{"compound": "the third transition state in the aqueous cleavage of the Al-N bond of AlF2(H2O)-NHAl(OH)2(H2O) (a cluster model of AlN) by HF2⁻", "system": "3 further explicit waters, etchant at 1 mol/L, a path on which the metal first binds the new group; at this point: Al-N breaks", "method": "ωB97M-V/SMD//B3LYP-D4", "Al-N Wiberg bond order (bond to the leaving group)": 0.10, "intrinsic atomic orbital charge on the central Al [e]": 1.55, "intrinsic atomic orbital charge on the leaving N [e]": -1.06}